Computed values

1. L21 GdPd2In, (001)-plane biaxial strain: +1%: PET-OMat-S (machine-learned potential) strain energy Es 1.013 meV atom⁻¹, mean in-plane stress (negative in compression) 0.802 GPa
2. tetragonal Zn5Se2Te3 (#119): DFT (PBEsol) heat of formation -0.49 eV per atom